SrLaAsS [R3m] by HSE06 -> calculated band gap 1.3 eV
Cu2FeCl4 [I-42m] by HSE03 -> calculated band gap 2.7 eV
Si5C3 [I-42m], uniaxially strained by +1.5% along [001] by SCAN -> calculated band gap 0.5 eV
RuCoPbO6 [P312], at 2 gigapascals by PBEsol -> calculated band gap 0.0 eV